tetragonal HfO2 (P42/nmc) doped with nitrogen on 3.12% of the anion sites, charge-balanced by oxygen vacancies on 1.56% of the O sites, in its most stable orientation for a coherent match to the (001) plane of the polar polymorph under -2% biaxial strain, Hf32O61N2 supercell / r²SCAN (remark: the same calculation in r2SCAN+rVV10 missed its lab check; the tetragonal cell is distorted, and is tetragonal only on average) / mean static permittivity (at fixed strain): 34.7 / static permittivity normal to the film (at fixed strain, with its fourfold axis along the film's normal): 19.2 / lowest principal static permittivity (at fixed strain): 19.2 / middle principal static permittivity (at fixed strain): 38.2 / highest principal static permittivity (at fixed strain): 46.6